Calculated properties

## aluminum(111) contact on AlGaN₂(100) [wurtzite (11-20)]
r²SCAN+rVV10 with HSE06 band edges results
remark: this method failed a lab check: a barrier's change between two metals on one substrate
Schottky barrier to the conduction band: 1.67 eV
Schottky barrier to the valence band: 2.72 eV

## I4/mmm MoSi2(001) on R-3m AgScO2(01-12)
r²SCAN+rVV10 with HSE06 band edges results
remark: this method failed a lab check: a barrier's change between two metals on one substrate
Schottky barrier to the conduction band: 0.742 eV
Schottky barrier to the valence band: 2.78 eV

## Im-3m Ta(110) on Pnma CaTiO3(010), fit 4
r²SCAN+rVV10 with HSE06 band edges results
remark: this method failed a lab check: a barrier's change between two metals on one substrate
Schottky barrier to the conduction band: 0.248 eV
Schottky barrier to the valence band: 3.68 eV

## P6/mmm VB2(10-11) on R-3m Ba2NF(10-14)
r²SCAN+rVV10 with HSE06 band edges results
remark: this method failed a lab check: a barrier's change between two metals on one substrate
Schottky barrier to the conduction band: 0.866 eV
Schottky barrier to the valence band: 0.973 eV

## YGa₂(0001) contact on barium orthostannate (001), lattice match 2
r²SCAN+rVV10 with HSE06 band edges results
remark: this method failed a lab check: a barrier's change between two metals on one substrate
Schottky barrier to the conduction band: 1.35 eV
Schottky barrier to the valence band: 3.07 eV

## tantalum hemicarbide (0001) contact on tetragonal hafnium oxide (101)
r²SCAN+rVV10 with HSE06 band edges results
remark: this method failed a lab check: a barrier's change between two metals on one substrate
Schottky barrier to the conduction band: 2.06 eV
Schottky barrier to the valence band: 4.25 eV

## cadmium(0001) contact on BaCu₂O₂(100)
r²SCAN+rVV10 with HSE06 band edges results
remark: this method failed a lab check: a barrier's change between two metals on one substrate
Schottky barrier to the conduction band: 1.18 eV
Schottky barrier to the valence band: 1.40 eV

## titanium digermanide contact on gallium phosphide (001)
r²SCAN with HSE06 band edges results
remark: this method failed a lab check: a barrier's change between two contacts on one III–V crystal; this method failed a lab check: a barrier's change between two nitrides or other such compounds on Si or Ge
Schottky barrier to the conduction band: 1.14 eV
Schottky barrier to the valence band: 1.10 eV

## zirconium nitride (100) contact on cubic lanthanum aluminate (100), lattice match 2
r²SCAN+rVV10 with HSE06 band edges results
remark: this method failed a lab check: a barrier's change between two metals on one substrate
Schottky barrier to the conduction band: 0.292 eV
Schottky barrier to the valence band: 4.58 eV

## I4/mmm ZrAl3(101) on P-4m2 AlInP2(112) [zincblende (110)], fit 3
r²SCAN+rVV10 with HSE06 band edges results
remark: this method failed a lab check: a barrier's change between two metals on one substrate
Schottky barrier to the conduction band: 0.972 eV
Schottky barrier to the valence band: 1.22 eV

## hexagonal carbon(0001) contact on Sr₄P₂O(001), lattice match 3
r²SCAN+rVV10 with HSE06 band edges results
remark: this method failed a lab check: a barrier's change between two metals on one substrate
Schottky barrier to the conduction band: 1.36 eV
Schottky barrier to the valence band: 0.544 eV

## Fm-3m Ag(100) on I-43d Bi4Si3O12(100), fit 4
r²SCAN+rVV10 with HSE06 band edges results
remark: this method failed a lab check: a barrier's change between two metals on one substrate
Schottky barrier to the conduction band: 1.82 eV
Schottky barrier to the valence band: 3.01 eV

## Fd-3m YPt2(111) on P-3m1 SrZn2P2(0001)
r²SCAN+rVV10 with HSE06 band edges results
remark: this method failed a lab check: a barrier's change between two metals on one substrate
Schottky barrier to the conduction band: 0.845 eV
Schottky barrier to the valence band: 0.600 eV

## barium monosilicide contact on silicon(001)
r²SCAN with HSE06 band edges results
Schottky barrier to the conduction band: 0.427 eV
Schottky barrier to the valence band: 0.692 eV

## aluminum contact on germanium(111)
r²SCAN with HSE06 band edges results
Schottky barrier to the conduction band: 0.551 eV
Schottky barrier to the valence band: 0.102 eV
measured: Al on Ge: Schottky barrier for electrons = 0.48 eV (single crystal, cleaved surface), Schottky barrier for holes = 0.18 eV

## ruthenium(0001) contact on Ca₄Bi₂O(001)
r²SCAN+rVV10 with HSE06 band edges results
remark: this method failed a lab check: a barrier's change between two metals on one substrate
Schottky barrier to the conduction band: 0.193 eV
Schottky barrier to the valence band: 0.730 eV

## Mn₂Au(001) contact on strontium oxide (100)
r²SCAN+rVV10 with HSE06 band edges results
remark: this method failed a lab check: a barrier's change between two metals on one substrate
Schottky barrier to the conduction band: 2.58 eV
Schottky barrier to the valence band: 2.20 eV

## LaRh₂(111) contact on lithium oxide (111)
r²SCAN+rVV10 with HSE06 band edges results
remark: this method failed a lab check: a barrier's change between two metals on one substrate
Schottky barrier to the conduction band: 1.73 eV
Schottky barrier to the valence band: 4.94 eV

## Pd₇Se₄(010) contact on strontium metasilicate (11-1)
r²SCAN+rVV10 with HSE06 band edges results
remark: this method failed a lab check: a barrier's change between two metals on one substrate
Schottky barrier to the conduction band: 2.74 eV
Schottky barrier to the valence band: 3.72 eV

## Pm-3n V3Sn(110) on F-43m ZnSe(110)
r²SCAN+rVV10 with HSE06 band edges results
remark: this method failed a lab check: a barrier's change between two metals on one substrate
Schottky barrier to the conduction band: 0.280 eV
Schottky barrier to the valence band: 2.06 eV

## magnesium(0001) contact on scandium oxysulfide (0001)
r²SCAN+rVV10 with HSE06 band edges results
remark: this method failed a lab check: a barrier's change between two metals on one substrate
Schottky barrier to the conduction band: 0.458 eV
Schottky barrier to the valence band: 2.79 eV

## Fm-3m TbTe(100) on F-43m InAs(100)
r²SCAN+rVV10 with HSE06 band edges results
remark: this method failed a lab check: a barrier's change between two metals on one substrate; 4f levels left out
Schottky barrier to the conduction band: -0.714 eV
Schottky barrier to the valence band: 1.00 eV

## copper(111) contact on silicon(111)
r²SCAN+rVV10 with HSE06 band edges results
remark: this method failed a lab check: a barrier's change between two metals on one substrate
Schottky barrier to the conduction band: 0.724 eV
Schottky barrier to the valence band: 0.392 eV
measured: Cu on Si: Schottky barrier for electrons = 0.58 eV (n-type, typical value), Schottky barrier for holes = 0.46 eV ((111) face, p-type, substrate heated during deposition, I-V)

## aluminum(100) contact on aluminum tetraoxycarbide (010), lattice match 2
r²SCAN+rVV10 with HSE06 band edges results
remark: this method failed a lab check: a barrier's change between two metals on one substrate
Schottky barrier to the conduction band: 1.91 eV
Schottky barrier to the valence band: 3.30 eV